Simulation summary

According to PET-OMat-S (machine-learned potential), Pb3In2Zn2P4 (space group P-3m1) (remark: without LO-TO splitting) has a highest optical phonon frequency at Γ of 241 1/cm.

At the MACE-MPA-0+D3(BJ) (machine-learned potential) level, BiPOS2 (space group P4/nmm) (remark: without LO-TO splitting) shows a highest optical phonon frequency at Γ of 563 1/cm.